First-principles data

Compound & System & Functional & Remark & Infrared intensity I$_{⊥}$ (per cell, field perpendicular to the surface plane) [km/mol] \\
\hline
silicon (001) (clean, 2x1 reconstruction) & band of the wag of SiH2 bonded to two Si (mixed with the twist of SiH2 bonded to two Si; one mode per cell) at the reacting site after the step Si2H6(g) → Si2H5* + H* (at the two atoms of one dimer (bare Si and bare Si)), 2.4 nm² surface cell & rev-vdW-DF2 & not checked against measurements; the product may have lower forms & 1.9 \\
hydroxylated (101) face of α-cristobalite SiO$_{2}$ with 4.9 OH nm⁻² present as single silanols & band of the torsion of OH bonded to Si (mixed with the Hf-C stretch of CH3 bonded to Hf; one mode per cell) at the reacting site after the step O-H* + Hf(MeCp)2Me(OMe) → O-Hf(MeCp)2Me* + MeOH, 1.6 nm² surface cell & r2SCAN+rVV10 & not checked against measurements; the product may have lower forms & 1.0 \\
(0001) surface of β-Si$_{3}$N$_{4}$ bearing 6.0 NH$_{2}$ and 6.0 NH per square nanometer & band of the bend of NH bonded to two Si (mixed with the torsion of NH2 bonded to Si; the lower in wavenumber of 2 such; one mode per cell) at the reacting site after the step N-H* + HfCl4 → N-HfCl3* + HCl, 1.5 nm² surface cell & DFT-PBEsol & not checked against measurements; the product may have lower forms & 0.0 \\
clean Ir(111) surface & band of the antisymmetric C-H stretch of CH3 bonded to Al and Ir (the lower in wavenumber of 2 such; one mode per cell) at the reacting site before the step Cl* + AlMe2* → AlMe2Cl (earlier: AlMe2Cl monomer dissociates at its bond to Cl), 1.0 nm² surface cell & DFT-PBEsol & not checked against measurements & 0.0 \\
amorphous InGaZnO4 with 6.9 OH per nm² & band of the O-H stretch of hydrogen-bonded OH bonded to two Zn (one mode per cell) at the reacting site after the step O-SiH3* + H2O → O-SiH2(OH)* + H2 (earlier: SiH3(NiPr2) binds at O-H and loses NiPr2 as HNiPr2), 1.2 nm² cell & rev-vdW-DF2 & not checked against measurements; one small patch, and a learned potential made the glass; the product may have lower forms & 51 \\
Ge(100)-(2×1):H,OH (one of each per dimer, OH at the same end of every dimer in a row) & band of the rock of CH3 bonded to N (the lower in wavenumber of 2 such; 3 modes per cell) at the reacting site after the step O-H* + Hf(NEtMe)4 → O-Hf(NEtMe)3* + HNEtMe, 1.3 nm² surface cell & rev-vdW-DF2 & not checked against measurements; the product may have lower forms & 0.5 \\
AlN(10$\bar{1}$0) surface with each top-layer Al capped by one OH and each top-layer N by one H & band of the bend of NH bonded to three Al (mixed with the Mo-O stretch of O bonded to Mo; the highest in wavenumber of 3 such; one mode per cell) at the reacting site after the step O-H* + MoO2Cl2 → O-MoO2Cl* + HCl, 0.9 nm² surface cell & DFT-PBEsol & not checked against measurements; the product may have lower forms & 6.8 \\